Computed values

AsH3 adsorbed on TiN(111) whose next N layer is made up entirely of O, with one H per three O, attached to O, molecularly adsorbed at 1.08 per nm² / r²SCAN+rVV10 (remark: an idealized termination) / net Bader charge on the adsorbate: 0.04 e / work function change on adsorption: -0.01 eV
Ta(HBr)NBr adsorbed on the N termination of epsilon-TaN(10-11) / rev-vdW-DF2 (remark: some starts fell apart, so it may be short-lived) / net Bader charge on the adsorbate: -0.83 e / work function change on adsorption (one adsorbate per 1.12 nm²): -0.33 eV / highest harmonic wavenumber of the adsorbate: 2069 cm-1
CH2/a-SiO2 with 4.1 surface OH groups per nm², molecularly adsorbed at 0.69 per nm² / r²SCAN+rVV10 (remark: one small patch, and a learned potential made the glass; the surface is metastable, as it has a lower form; at best metastable, as a reacted form is lower in r2SCAN+rVV10) / net Bader charge on the adsorbate: 0.01 e / vacuum level shift on adsorption: -0.07 eV / magnitude of the adsorbate's Hirshfeld spin moment: 1.93 μB
BBr3 adsorbed on hydroxylated α-Al2O3(0001) with 15.3 × 10¹⁴ bridging OH per cm², molecularly adsorbed at 0.73 per nm² / r²SCAN+rVV10 (remark: a bond of the surface opens) / net Bader charge on the adsorbate: 0.06 e / vacuum level shift on adsorption: 1.31 eV
Hf(NH)Br on Hf/N-terminated HfN(100) / rev-vdW-DF2 (remark: the program warned about an electronic state) / net Bader charge on the adsorbate: -0.59 e / work function change on adsorption (one adsorbate per 1.03 nm²): 0.52 eV / highest harmonic wavenumber of the adsorbate: 3442 cm-1
SiCl2CH3 adsorbed on Si-terminated hexagonal MoSi2(10-11) / rev-vdW-DF2 / net Bader charge on the adsorbate: -0.01 e / work function change on adsorption (one adsorbate per 1.07 nm²): -0.06 eV / highest harmonic wavenumber of the adsorbate: 3033 cm-1
CCHCHCHCC adsorbed on Cu(111) / rev-vdW-DF2 / net Bader charge on the adsorbate: -1.00 e / work function change on adsorption (one adsorbate per 0.9 nm²): -0.69 eV / highest harmonic wavenumber of the adsorbate: 3068 cm-1
CH3N(C)CH3(ads) on W(110) / rev-vdW-DF2 / net Bader charge on the adsorbate: -0.89 e / work function change on adsorption (one adsorbate per 1.14 nm²): -0.80 eV / highest harmonic wavenumber of the adsorbate: 3030 cm-1
SiH2Cl2 on Si-terminated C54 TiSi2(111) with 8.8 preadsorbed Br atoms per nm², lateral cell area: 1.36 nm² / rev-vdW-DF2 (remark: the surface itself rearranges; the layer rearranges into a lower form than its reference; the search may have missed a lower arrangement of the layer; may include a further rebuilding of the surface; the layer is metastable) / net Bader charge on the adsorbate: -0.01 e / work function change on adsorption: 0.27 eV / highest harmonic wavenumber of the adsorbate: 2217 cm-1
C2H2 on Ir(111) with 3.9 preadsorbed C atoms per nm², lateral cell area: 1.03 nm² / rev-vdW-DF2 (remark: the search may have missed a lower arrangement of the layer) / net Bader charge on the adsorbate: -0.23 e / work function change on adsorption: -0.46 eV / highest harmonic wavenumber of the adsorbate: 3054 cm-1
SiHOC(CF3)(CHC(CF3)(O)) adsorbed on the Rh (211) facet / rev-vdW-DF2 (remark: some starts fell apart, so it may be short-lived) / net Bader charge on the adsorbate: 0.00 e / work function change on adsorption (one adsorbate per 1.78 nm²): 0.22 eV / highest harmonic wavenumber of the adsorbate: 3095 cm-1
CH2CHCH on Mo(110) with 9.1 preadsorbed O atoms per nm², lateral cell area: 1.75 nm² / rev-vdW-DF2 / net Bader charge on the adsorbate: -0.95 e / work function change on adsorption: -0.26 eV / highest harmonic wavenumber of the adsorbate: 3049 cm-1
Co(PF3)4 on Co/Si-terminated CoSi(100) / rev-vdW-DF2 (remark: some starts fell apart, so it may be short-lived) / net Bader charge on the adsorbate: -0.75 e / work function change on adsorption (one adsorbate per 1.56 nm²): 0.79 eV / highest harmonic wavenumber of the adsorbate: 863 cm-1
SiH2(NEt2)2 adsorbed on bare Ru(0001), coverage 0.63 per nm², intact / r²SCAN+rVV10 (remark: at best metastable, as a reacted form is lower in r2SCAN+rVV10) / net Bader charge on the adsorbate: 0.11 e / work function change on adsorption: -1.00 eV
SiH3(NEt2) adsorbed on bare anatase TiO2(101), molecularly adsorbed at 0.86 per nm² / r²SCAN+rVV10 / net Bader charge on the adsorbate: 0.11 e / vacuum level shift on adsorption: -0.74 eV
AlMe2Cl adsorbed on bare monoclinic HfO2(001), molecularly adsorbed at 0.95 per nm² / r²SCAN+rVV10 (remark: the surface is metastable, as it has a lower form; a bond of the surface opens) / net Bader charge on the adsorbate: 0.14 e / vacuum level shift on adsorption: 0.29 eV